[r2SCAN+U] NiSO4·H2O (C2/c): hole mass (at 2° from c) = 2.2 m_e, hole mass (along b) = 2.8 m_e
[DFT-r2SCAN] orthorhombic La2ZnO4 (Pnma): hole mass (along a) = 1.5 m_e, hole mass (along c) = 3.6 m_e, hole mass (along b) = 7.2 m_e
[DFT-r2SCAN] rhombohedral Rb2Mg3HgF12 (R-3m): hole mass (in the ab plane) = 3.5 m_e
[DFT-r2SCAN] trigonal MgZnSeS (P3m1): hole mass (in the ab plane) = 1.2 m_e, hole mass (along c) = 3.9 m_e
[DFT-r2SCAN] trigonal BiScTeO6 (P-31c): hole mass (in the ab plane) = 0.73 m_e, hole mass (along c) = 0.54 m_e
[r2SCAN+rVV10] monoclinic C8H18N4O6 (P2_1/c): hole mass (along a) = 9.7 m_e, hole mass (along b) = 29 m_e, hole mass (normal to the ab plane) = 37 m_e
[DFT-r2SCAN] orthorhombic Sr(ClO3)2 (Fdd2): hole mass (along a) = 5.3 m_e, hole mass (along b) = 9.4 m_e, hole mass (along c) = 15 m_e
[DFT-r2SCAN] MgCd2As2 (P-3m1): hole mass (in the ab plane) = 0.71 m_e, hole mass (along c) = 0.38 m_e
[DFT-r2SCAN] rhombohedral Na2Pb(SeO4)2 (R-3m): hole mass (in the ab plane) = 2.2 m_e, hole mass (along c) = 2.4 m_e
[DFT-r2SCAN] monoclinic CuCrZrS4 (P2/m): hole mass (at 18° from [101]) = 0.26 m_e, hole mass (along b) = 0.90 m_e, hole mass (at 17° from [10−1]) = 2.4 m_e
[DFT-r2SCAN] cubanite (CuFe2S3): hole mass (along c) = 1.3 m_e, hole mass (along a) = 1.6 m_e, hole mass (along b) = 2.1 m_e
[DFT-r2SCAN] tetragonal Li3BiO4 (P4_2/mnm): hole mass (in the ab plane) = 4.5 m_e, hole mass (along c) = 2.8 m_e
[DFT-r2SCAN] Hf2ZrNi4Bi2Sb2 (I-42m): hole mass (in the ab plane) = 1.0 m_e, hole mass (along c) = 0.96 m_e
[DFT-r2SCAN] SrCa3Cu2O6 (Cm): hole mass (along b) = 0.29 m_e, hole mass (at 4° from a) = 8.4 m_e
[DFT-r2SCAN] orthorhombic FrGaO2 (Ima2): hole mass (along a) = 1.6 m_e, hole mass (along b) = 7.4 m_e, hole mass (along c) = 15 m_e
[DFT-r2SCAN] triclinic CaH4P2O8 (P-1): hole mass (at 5° from [111]) = 3.2 m_e, hole mass (at 12° from a) = 17 m_e